Ge(100)-(2×1):SH,H with one SH and one H per dimer and the SH groups aligned along one side of the row, reaction S-H* + AlMe3 → S-AlMe2* + CH4 (first ligand exchange), 1.28 nm² cell / transition-state theory on HSE06-D3(BJ)//r2SCAN+rVV10 (remark: r2SCAN+rVV10 missed its lab check on barriers) / log10 k (s⁻¹) for barrier crossing from the adsorbed state, 300 °C: 8.0 / log10 k (s⁻¹) for barrier crossing from the adsorbed state, 400 °C: 8.7
a free-standing (111) film of 6 cation layers cut from polar orthorhombic (Pca21) ZrO2, polar axis c, 1×2 cell, with 2 × (OH⁻ added on the positive face and H⁺ added on the negative face), doped with 2 La for Zr and 1 O vacancy per 92 Å² cell, dopants in the outermost cation layer at the polarization's negative face / r2SCAN on r2SCAN+rVV10 geometries (remark: not checked against measurements; includes a lasting rearrangement of the host) / solution energy (hexagonal La2O3 consumed, monoclinic ZrO2 formed): -0.986 eV per La
hydroxylated α-Al2O3(0001), with 15.3 bridging OH per nm², band of the bend of OH bonded to two Al (the 3rd highest in wavenumber of 3 such; one mode per cell) at the reacting site after the step O-SiMe3* + Al2Me6 → O-Al2Me5* + SiMe4 (earlier: SiMe3(NMe2) binds at O-H and loses NMe2 as HNMe2), 1.4 nm² cell / DFT-PBEsol (remark: not checked against measurements; the product may have lower forms; less sure, as it couples to atoms that were held; rough, from few k-points) / sum of the two in-plane components of the infrared intensity per cell: 240 km/mol
amorphous In2O3, O atom (bonded to 4 In; 3.06 Å from the defect) at an O vacancy holding two H (charge +2; as one H on metal and a hydroxyl; the missing O was bonded to 4 In; nearest metals In at 2.0 Å, In at 2.3 Å, In at 2.4 Å, In at 2.9 Å and In at 4.0 Å) / DFT-r2SCAN (remark: such values missed their lab check; a learned potential made the glass; the sign means little, as η is near 1) / ¹⁷O quadrupole coupling constant (C_Q): -3.08 MHz / EFG tensor asymmetry: 0.99
bare Al(111) slab, C atom (in C12H10Co2O6; bonded to O and Co; one of 4 alike) of reacted dicobalt hexacarbonyl tert-butylacetylene (rearranged), coverage 0.91 per nm² / PBEsol ΔSCF on r2SCAN+rVV10 geometries (remark: its lab check passed, but had no case like this; other products may be lower) / C 1s core-level binding energy (CLBE, Fermi-level reference, aligned to one measured peak): 286.52 eV
the reaction CH2C(CH2)NCHCHN* → CH2C(CH2)N* + CHCHN* on Al-terminated NiAl(100) / harmonic transition-state theory on optB88-vdW//rev-vdW-DF2 (remark: the same calculation in rev-vdW-DF2 missed its lab check on barriers) / log10 of the forward rate coefficient in s⁻¹ at 200 °C: 2.0 / log10 of the forward rate coefficient in s⁻¹ at 300 °C: 4.1 / log10 of the forward rate coefficient in s⁻¹ at 400 °C: 5.5 / log10 of the site-normalized backward rate constant in s⁻¹ at unit coverages, 300 °C: -11.2
bare AlAs(001)-c(4×4)β, reaction H2S(g) → SH* + H* (dissociative adsorption) at the two atoms of one dimer (bare As and bare As), the dimer is the middle one of its block, 1.28 nm² cell / HSE06-D3(BJ)//r2SCAN+rVV10 (remark: its k-points omit Γ, so the gap may be too wide) / calculated E_gap (thin slab, incl. surface states, before reaction): 1.63 eV / pre-reaction HOMO level of the slab relative to E_vac: -5.55 eV / slab LUMO energy relative to vacuum before the reaction step: -3.92 eV / calculated E_LUMO − E_HOMO of the thin slab in the TS configuration (surface states counted): 1.44 eV / calculated band gap Eg of the thin slab with its surface states in the product-adsorbed configuration: 1.23 eV
intermediate of the gas-phase ligand exchange Rh(hfac)(CO)2 + AlCl3 → RhCl(CO)2 + Al(hfac)Cl2, singlet, with both the old and the new bonds; hfac: hexafluoroacetylacetonate / ωB97X-D3(BJ) / d(Rh–O) for the bond broken by the reaction: 2.09 Å / Mayer bond order for the rhodium–oxygen bond that undergoes cleavage in the reaction: 0.18 / d(Al–Cl) for the bond broken by the reaction: 2.22 Å / Mayer bond order for the aluminum–chlorine bond that undergoes cleavage in the reaction: 0.76 / separation of the rhodium and chlorine atoms between which the reaction forms a bond: 2.41 Å / bond order (Mayer) of the Rh–Cl bond formed on going from reactants to products: 0.48
amorphous In-Ga-Zn oxide (In:Ga:Zn = 5:1:6), Zn atom (bonded to 4 O; 3.70 Å from the defect) at interstitial H (charge -1; as a hydroxyl; nearest metals Zn at 2.4 Å, Zn at 2.4 Å, In at 2.6 Å, In at 2.7 Å and Ga at 3.1 Å) / HSE06 on r2SCAN geometries (remark: such values missed their lab check; a learned potential made the glass; it may ionize in a larger cell; metals trap two of the electrons, and in HSE06 such forms are almost never as stable as charge +1) / ⁶⁷Zn quadrupole coupling constant (C_Q): 18.8 MHz
NbC [Fm-3m], in tension along [110], other stresses relaxed / RPBE / true tensile stress σ at ε = 1%: 4.44 GPa / true tensile stress σ at ε = 2.5%: 10.8 GPa / true tensile stress σ at ε = 5%: 19.8 GPa / true tensile stress σ at ε = 7.5%: 27.6 GPa
wurtzite aluminum nitride, Y–B complex (Y_Al–B_Al), charge 0, Cs symmetry / PBEsol at r2SCAN's lattice / minimum B-N bond distance at the defect site: 1.478 Å
gas-phase reaction Mo(CO)5 + Si(OH)(CH3)(OSiH3)2 → MoH(OSi(CH3)(OSiH3)2)(CO)5, second reactant: a molecular model of a silanol beside a methyl; surface modeled: a low-k organosilicate / ωB97X-D3(BJ) (remark: the path may end in a higher isomer of the product) / product H-O distance for the bond that was broken: 3.65 Å / Mayer bond order of the broken H-O bond in the product: 0.00 / MBO of the newly formed Mo–H bond in the product: 0.69
a-HfO2 (6.7 OH/nm²), C atom (bonded to 3 H and O; one of 4 alike) of intact adsorbed Ti(OMe)4, coverage 0.84 per nm² / r2SCAN on r2SCAN+rVV10 geometries (remark: one small patch, and a learned potential made the glass; a bond of the surface opens) / Bader effective charge of carbon in the ground state: 0.46 e / atoms-in-molecules (AIM) charge on C with the core vacancy present and its charge counted: -0.57 e / increase in the adsorbate's Bader electron population with the core hole (an overestimate of the charge transfer): 0.17 / range of initial-state C 1s core-level shifts among like atoms (max − min): 0.58 eV
amorphous In-Ga-Zn oxide (In:Ga:Zn = 1:3:2), O atom (bonded to 3 Ga at 1.79 to 2.02 Å), defect-free, quenched sample 6 / LAK on r2SCAN geometries (remark: such values missed their lab check; a learned potential made the glass) / ¹⁷O quadrupole coupling constant (C_Q): 6.06 MHz
V_O–F complex near the o-Hf0.5Zr0.5O2(100)/a-SiO2 interface, 1.8 Å into the orthorhombic Hf0.5Zr0.5O2 from interface 2 / DFT-HSE06 (remark: one site in one model; not checked against measurements) / passivation energy E_pass (F2-molecule reference, negative = exothermic) at midgap Fermi level of orthorhombic Hf0.5Zr0.5O2: -4.97 eV / passivation reaction energy (negative if exothermic) from HF, releasing 1/2 H2 (Fermi level at mid-gap of orthorhombic Hf0.5Zr0.5O2): -2.06 eV
clean monoclinic ZrO2(001) surface, O atom (in CH3O; bonded to C, and to 2 Zr of the surface) of reacted MeOH (split into CH3O (on Zr) and H (on O)), coverage 0.93 per nm² / r2SCAN ΔSCF on r2SCAN+rVV10 geometries (remark: not checked against measurements; the surface is metastable, as it has a lower form; other products may be lower) / O 1s BE shift from O bonded to H and C in methanol vapor: -2.17 eV / initial-state part of the O 1s shift (relative to O bonded to H and C in gaseous MeOH): 0.75 eV / final-state (screening) part of the O 1s shift (relative to O bonded to H and C in gaseous MeOH): -2.92 eV
one hydrogen atom introduced into the amorphous Ru37Ta37N26 structure, in one cell, at the highest saddle of the easiest endless path, with nearby atoms Ru 1.68, Ru 1.69, Ta 1.89 Å away / DFT-r2SCAN (remark: a learned potential made the glass) / magnitude of the imaginary mode of H in a rigid host, lowest of three modes: 695 1/cm / H local vibrational mode (LVM) frequency (middle of three, fixed host): 1630 1/cm / wavenumber of the highest of three localised hydrogen modes in a rigid host: 1792 1/cm
near-interface O vacancy in a-SiO2/β-Ga2O3(-201), 6.1 Å into the β-Ga2O3 from interface 1, at a site bonded to 4 Ga / DFT-HSE06 (remark: one site in one model) / net magnetic moment (spin only) in charge state +1: 1 μ_B / d_min(Ga–Ga) across the vacancy, q = +1: 3.22 Å / largest local magnetic moment by Hirshfeld analysis, on Ga, charge state +1: 0.19 μ_B
HCOOH* → HCOO* + H* on Mo(321) precovered with 10.8 F/nm², 1.11 nm² cell / harmonic transition-state theory on r2SCAN+rVV10//rev-vdW-DF2 (remark: the same calculation in rev-vdW-DF2 missed its lab check on clean surfaces' barriers) / log10 of the forward rate coefficient in s⁻¹ at 200 °C: 7.3 / log10 of the forward rate coefficient in s⁻¹ at 300 °C: 8.3 / log10 of the forward rate coefficient in s⁻¹ at 400 °C: 9.1 / log10 of the site-normalized backward rate constant in s⁻¹ at unit coverages, 300 °C: 1.9
HfO2 (polar orthorhombic Pca2₁) doped with Sr on 3.12% of the cation sublattice and charge-balanced by vacancies on 1.56% of O sites, clamped to the polar phase's (001) plane at +2% biaxial strain, in its own lowest orientation, one quasi-random Hf31SrO63 cell / HSE06 on r2SCAN+rVV10 geometries (remark: not checked against measurements) / calculated energy band gap (counting any defect levels): 5.31 eV
surface reaction MoOCl4_ad → MoOCl3_ad + Cl_ad on Si-terminated Mo3Si(110) in the presence of 14.8 coadsorbed H per nm², 1.35 nm² cell / rev-vdW-DF2 (remark: the saddle has no imaginary mode on a rigid slab; the layer rearranges into a higher form than its reference, and a lower one may exist) / Mo–Cl distance in the transition state, breaking bond: 3.32 Å / Bader charge on the adsorbate in the transition state (net): -2.30 e / change in forward activation energy on including zero-point energy: -0.01 eV
Σ27 (115)[1-10] symmetric tilt GB in fcc Cu containing B, interstitial, 1.0 solute atoms per nm² / DFT-r2SCAN (remark: may depend on the cell's size) / smallest distance between an boron atom and any copper atom: 2.01 Å / Bader charge qB of the B impurity: -0.34 e / dilation normal to the GB plane relative to the clean GB: 0.04 Å
near-interfacial V_O defect containing 2 added H atoms, a-HfO2 on a-SiO2, 1.2 Å into the amorphous HfO2 from interface 1 / DFT-HSE06 (remark: one site in one model; the passivant doesn't stay bonded at the defect; this method missed its lab check) / A_iso(177Hf) of the atom with the highest spin population, q = +3: 351.8 MHz
a-SiO2 with 4.1 OH/nm², reaction O-Si(OMe)3* + H2O → O-Si(OH)(OMe)2* + MeOH (co-reactant's ligand exchange; following O-H* + Si(OMe)4 → O-Si(OMe)3* + MeOH; the grafted Si is bonded to one O of the surface), 1.45 nm² cell / rev-vdW-DF2//r2SCAN+rVV10 (remark: r2SCAN+rVV10 missed its lab check on barriers; a higher saddle may lie on the way; one patch of a glass that a learned potential made) / energy barrier measured from the adsorbed state: 0.98 eV / saddle-point energy relative to the separated reactants: 0.54 eV / reverse activation barrier measured from the adsorbed final state: 0.60 eV
the reaction Mo(N(CH3)2)4* + H* → Mo(N(CH3)2)3* + HN(CH3)2* on Si-terminated tetragonal MoSi2(112) / harmonic transition-state theory on optB88-vdW//rev-vdW-DF2 (remark: the same calculation in rev-vdW-DF2 missed its lab check on barriers; the surface itself rearranges; the barrier may be far too high, as the path may not begin at the reactant's lowest pose; only an estimate, as no saddle converged; further bonds break past the saddle) / log10 of the forward rate coefficient in s⁻¹ per surface site at 200 °C, for unit coverages of the reactants: -2.7 / log10 of the forward rate coefficient in s⁻¹ per surface site at 300 °C, for unit coverages of the reactants: 0.3 / log10 of the forward rate coefficient in s⁻¹ per surface site at 400 °C, for unit coverages of the reactants: 2.4 / log10 of the site-normalized backward rate constant in s⁻¹ at unit coverages, 300 °C: -15.9
rearranged, otherwise clean β-Si3N4(0001) slab with HF adsorbed at an areal density of 9.3 nm⁻², 1.50 nm² cell / HSE06//r2SCAN+rVV10 (remark: a rebuilt layer, which a real surface needn't reach) / valence-band maximum (VBM) of the upper half-slab on the absolute vacuum scale: -6.28 eV / lowest unoccupied eigenvalue of the upper half of the slab, aligned to the vacuum level: -0.88 eV
α-calcium fluoride, F–Y complex (F_i–Y_Ca), in its lowest form at each charge / DD-r2SCAN (remark: not checked against measurements) / Ω_rel at q = 0: 3.4 Å³ / biaxial strain coefficient of the defect formation energy ((001) plane, tensile positive), lowest value over all orientations, charge state 0: -32 meV/% / (dE_f/dε_∥)_max over orientations, (001) biaxial strain, tension positive, q = 0: -27 meV/% / lowest slope of formation energy vs. tensile strain among defect orientations, uniaxial stress along [110], charge 0: -9 meV/% / dE_f/dε for uniaxial stress ∥ [110] (ε > 0 in tension, q = 0, max. over orientations): -8 meV/%
aqueous conversion of [TeO(C2H5NO2)(OH)2] (seesaw, singlet, ligand bound by 1 carboxyl O, protonated at amine N) to [Te(C2H5NO2)(OH)4] (square pyramidal, singlet, ligand bound by 1 carboxyl O, protonated at amine N), balanced by liquid water; ligand, in any protonation state: glycinate / LC-ωPBE-D3(BJ)/SMD//B3LYP-D4 with no outer waters (remark: not checked against measurements) / ΔG⦵ at 25 °C: 29.9 kJ mol⁻¹
amorphous In-Ga-Zn oxide (In:Ga:Zn = 4:1:1), O atom (bonded to 4 In; to 3 In without the defect; 3.45 Å from the defect) at an O vacancy holding one H (charge -1; as H on metal; the missing O was bonded to 3 In; nearest metals In at 1.4 Å, In at 2.2 Å, In at 2.6 Å, In at 3.6 Å and Ga at 3.8 Å) / DFT-r2SCAN (remark: not checked against measurements; a learned potential made the glass; metals trap two of the electrons, and in HSE06 such forms are almost never as stable as charge +1; includes a lasting rearrangement of the glass; without the cell's charged background, about 0.2 eV higher per unit of positive charge; with the core hole its sign may differ) / initial-state oxygen 1s core-electron binding energy minus its mean value in the film without defects: -0.07 eV / change in the atom's initial-state O 1s binding energy on introducing the defect: 0.19 eV
antimonselite (antimony selenide), Sb-site Ba, on the 4c site with 6 Se neighbours at a mean 2.95 Å / DD-RSH-CAM (remark: this method missed its lab check) / most positive thermodynamically stable charge state: 1 e / lowest stable charge state: -1 e
Al on Zn's site with added H near the interface of amorphous Al2O3 on ZnO(11-20), 2.3 Å into the ZnO from interface 1 / DFT-HSE06 (remark: one site in one model; shallow levels aren't counted) / defect charge q stable over the whole ZnO bandgap: 2 e
outdiffusion of chlorine at the Al3Ti(110) surface with Al termination, 1.4 Cl atoms/nm², from its most stable site 2.15 to 5 Å deep to that on the surface / RPBE on rescaled rev-vdW-DF2 geometries (remark: not checked against measurements; metastable, as a structure with a displaced host atom lies over 1 eV lower; the saddle leads to a state with a displaced host atom; not the effective barrier, as the route passes a lower minimum that would trap the atom) / energy of the saddle point relative to the starting site, without zero-point energy: 0.02 eV